Simulation summary

Task: estimate the PBEsol result for Ba6Ag5Ga in C2/m.
Answer: electronic DOS in a window of about ±0.4 eV centered on the Fermi energy 0.776 states/eV per atom

Q: What does r2SCAN give for Al9NiPt5 in R3?
A: The atomic volume is 16 Å³ per atom.

Q: What does r2SCAN give for BaSrUNiO6 in F-43m (remark: doubtful)?
A: The directional harmonic mean hole mass ⟨1/mh*⟩⁻¹ is 1.453 mₑ.

Q: What does r2SCAN+D3(BJ)-ATM give for a (110) slab of WAg in Cmme (10.3 Å thick)?
A: The WF is 4.3 eV.

Task: estimate the WC result for LiCu2TaSeS3 in Cm.
Answer: atomic volume 23 Å³ per atom

Q: What does HSE06 give for a neutral Mo vacancy (next to 3 Co, 10 Mo and 1 Ti) in TiMo6Co in C2/m (24-atom cell, from the pure elements) (remark: doubtful: it includes the strain energy of another functional's geometry)?
A: The ΔEf is 3.2 eV.

Q: What does B1WC give for BaMgAg2V2O8 in P-3?
A: The calculated widest band gap in the vicinity of the Fermi level is 4.166 eV and the calculated HOMO-LUMO energy gap ΔEHL is 4.166 eV.

Task: estimate the PBEsol result for ordered Cs0.5Na0.5PbBr3 in R3.
Answer: calculated widest band gap in the vicinity of the Fermi level 2.374 eV and calculated HOMO-LUMO energy gap ΔEHL 2.374 eV

Task: estimate the HSE06 result for InGaAlTe4 in I-4 (remark: doubtful: it includes the strain energy of another functional's geometry).
Answer: E_form -0.4 eV atom⁻¹

Task: estimate the HISS result for PbCd7S8 in Amm2.
Answer: calculated widest band gap in the vicinity of the Fermi level 1.704 eV and calculated HOMO-LUMO energy gap ΔEHL 1.704 eV

Q: What does HSE06 give for TaV2Ni6Zn3 in Cmmm?
A: The atomic volume is 12 Å³ per atom.

Task: estimate the r2SCAN+rVV10 result for vanadium-site magnesium (Mg_V) in Cu3Au-type VIr3 (site fraction 1/8).
Answer: electronic DOS in a window of about ±0.4 eV centered on the Fermi energy 0.569 states/eV per atom